Calculated properties

1. Al2Ga2N3P in Pmm2: r2SCAN enthalpy of formation -0.8 eV per atom
2. SiC in P42/mnm: r2SCAN enthalpy of formation -0.3 eV per atom [measured: SiC (cubic, beta, F-43m): formation enthalpy = -65.3 kJ/mol, or -0.338 eV/atom (298.15 K)]